Crystal & System & Method & Remark & Core-level C 1s binding-energy shift (relative to C bonded to 3 H and In in gaseous InMe3) [eV] & Initial-state part of the C 1s shift (relative to C bonded to 3 H and In in gaseous InMe3) [eV] & Final-state (screening) part of the C 1s shift (relative to C bonded to 3 H and In in gaseous InMe3) [eV] \\
\hline
α-cristobalite SiO2(101) with 4.9 single silanols per nm² & C atom (bonded to 3 H and In; one of 3 alike) of intact adsorbed InMe3, coverage 0.61 per nm² & r²SCAN ΔSCF on r²SCAN+rVV10 geometries & not checked against measurements & -0.76 & -0.02 & -0.74 \\